crystal  symmetry  case  method  remark  substitutional energy [eV]
SbTeBr  P3m1, no. 156  point defect S_Te, 1/9 substitution  r2SCAN+rVV10  doubtful: it includes the strain energy of another functional's geometry  -0.09
InGaAl3N5  Cm, no. 8  point defect Ge_Al (site 2 of 3), 1/9 substitution  r2SCAN+rVV10  -  4.22
CaTiGe2O7  C2, no. 5  point defect N_O (site 2 of 4), 1/21 substitution  GGA-PBEsol  -  4.72
La8As4PSe3  R-3m, no. 166  point defect K_La (next to 3 As and 3 Se), 1/16 substitution  PET-OMAD-S (machine-learned potential)  -  1.37
CsPbCO3F  P-6m2, no. 187  point defect Si_C, 1/6 substitution  GGA-PBEsol  doubtful: the cell's symmetry or starting geometry may have kept it from a lower structure  -1.32
chalcopyrite ZnGeP2  I-42d, no. 122  point defect Te_Ge, 1/8 substitution  r2SCAN+rVV10  -  3.01
Y2PtAl6Ge4  R-3m, no. 166  point defect As_Ge (7-fold site), 1/16 substitution  r²SCAN  doubtful  -0.38
Hf3C2Si  P63/mmc  Mo substituting for Hf (3-fold site), 1 in 18  HSE  doubtful: it includes the strain energy of another functional's geometry  1.65
Ti2Pt3Zn2  R-3m, no. 166  point defect Al_Zn, 1/8 substitution  PET-MAD-S 1.6 (machine-learned potential)  -  -0.60
AuCu I  -  point defect W_Cu, 1/16 substitution  r2SCAN+SOC  -  2.46
CaCu2Si  P6_3/mmc, no. 194  point defect Zn_Cu, 1/16 substitution  HSE  -  0.22
SiGe  Cm, no. 8  point defect P_Si (next to 3 Ge and 1 Si), 1/18 substitution  GGA-PBEsol  -  0.27
HgCN2  P2_1/c, no. 14  point defect As_C, 1/8 substitution  rVV10  doubtful: the cell isn't fully relaxed  2.74
Sc5CSe4  I4/m, no. 87  point defect S_Se, 1/12 substitution  HSE  -  -0.52
In2AlAs2Sb  I-4m2, no. 119  point defect S_As, 1/10 substitution  SG4  doubtful  -0.21
orthorhombic SrSnO3  Pnma  S substituting for O (5-fold site), 1 in 24  SevenNet-0+D3(BJ) (machine-learned potential)  -  3.39